DFT results

[r2SCAN+rVV10] glassy Zr₂Al₂O₇, reaction Zr-O + NH3 → Zr-NH2 + H-O of one molecule with one Zr-O bond, for one 2.17 Å bond chosen as representative, with 7 O around the Zr under attack and 1 Al plus 2 Zr around the leaving O, at 97° and 107° to the bond (remark: a learned potential made the glass; other bonds change too): zero-point shift in the energy of the molecular precursor state at the bond (free gas and empty glass as reference) = 0.19 eV
[r2SCAN+rVV10] BPSG oxide with atomic ratios B/Si = 3/14 and P/Si = 2/14 (simulation cell Si₂₈B₆P₄O₇₅), reaction Si-O + H2S → Si-SH + H-O of one molecule with one Si-O bond, one typical bond, r = 1.62 Å, θ(Si–O–Si) = 143°, nearest neighbors of attacked Si: 4 O, of leaving O: 2 Si (remark: the glass is a bond-switching model): zero-point shift in the energy of the molecular precursor state at the bond (free gas and empty glass as reference) = 0.09 eV, change in zero-point energy on reaction (from the free molecule and the empty glass) = 0.15 eV
[r2SCAN+rVV10] hydrogenated a-SiC containing 42 atom % H (Si₄₀C₄₄H₆₀ supercell), reaction Si-Si + HBr → Si-Br + H-Si of one molecule with one Si-Si bond, at one 2.39 Å bond picked for a low transition state, for a low product and as typical, with the attacked Si bonded to 2 C and 2 Si, and the leaving Si to 1 H, 2 C and 1 Si at angles of 98°, 116° and 116° to the bond (remark: the glass is a bond-switching model): zero-point shift in the energy of the molecular precursor state at the bond (free gas and empty glass as reference) = 0.05 eV, ZPE of the transition state minus that of the free gas and the empty glass = -0.03 eV, change in zero-point energy on reaction (from the free molecule and the empty glass) = 0.11 eV
[r2SCAN+rVV10] glassy As₂Se₃, reaction As-Se + H2 → As-H + H-Se of one molecule with one As-Se bond, one typical bond, r = 2.45 Å, θ(As–Se–As) = 85°, nearest neighbors of attacked As: 3 Se, of leaving Se: 2 As (remark: a learned potential made the glass): zero-point shift in the energy of the molecular precursor state at the bond (free gas and empty glass as reference) = 0.12 eV, ZPE of the transition state minus that of the free gas and the empty glass = 0.07 eV, change in zero-point energy on reaction (from the free molecule and the empty glass) = 0.14 eV
[r2SCAN+rVV10] glassy GeSe₂, reaction Ge-Se + NH3 → Ge-NH2 + H-Se of one molecule with one Ge-Se bond, one typical bond, r = 2.4 Å, θ(Ge–Se–Ge) = 101°, nearest neighbors of attacked Ge: 4 Se, of leaving Se: 2 Ge (remark: a learned potential made the glass): zero-point shift in the energy of the molecular precursor state at the bond (free gas and empty glass as reference) = 0.11 eV, change in zero-point energy on reaction (from the free molecule and the empty glass) = -0.04 eV
[r2SCAN+rVV10] glassy La₂O₃, reaction La-O + H2 → La-H + H-O of one molecule with one La-O bond, single typical site: bond length 2.41 Å, La under attack with 7 O neighbors, departing O with 3 La neighbors and angles to the bond of 104° and 122° (remark: a learned potential made the glass; other bonds change too; includes a lasting rearrangement of the glass): zero-point shift in the energy of the molecular precursor state at the bond (free gas and empty glass as reference) = 0.18 eV
[r2SCAN+rVV10] glassy GeO₂, reaction Ge-O + NH3 → Ge-NH2 + H-O of one molecule with one Ge-O bond, one bond selected for low E_product, r = 1.76 Å, θ(Ge–O–Ge) = 142°, nearest neighbors of attacked Ge: 4 O, of leaving O: 2 Ge (remark: a learned potential made the glass): zero-point shift in the energy of the molecular precursor state at the bond (free gas and empty glass as reference) = 0.14 eV, ZPE of the transition state minus that of the free gas and the empty glass = 0.08 eV, change in zero-point energy on reaction (from the free molecule and the empty glass) = 0.10 eV
[r2SCAN+rVV10] non-crystalline SiOₓ of composition x = 1.75 (Si₄₀O₇₀ cell), reaction Si-Si + HBr → Si-Br + H-Si of one molecule with one Si-Si bond, at one 2.32 Å bond selected for low transition-state energy, attacked Si coordinated by 3 O and 1 Si, leaving Si by 3 O and 1 Si, its other bonds at 104°, 114° and 115° to the breaking bond (remark: the glass is a bond-switching model): zero-point shift in the energy of the molecular precursor state at the bond (free gas and empty glass as reference) = 0.04 eV
[r2SCAN+rVV10] glassy Si₄O₅N₂, reaction Si-O + H2 → Si-H + H-O of one molecule with one Si-O bond, single typical site: bond length 1.62 Å, Si under attack with 3 O and 1 N neighbors, departing O with 2 Si neighbors and a bond angle of 124° (remark: a learned potential made the glass): zero-point shift in the energy of the molecular precursor state at the bond (free gas and empty glass as reference) = 0.06 eV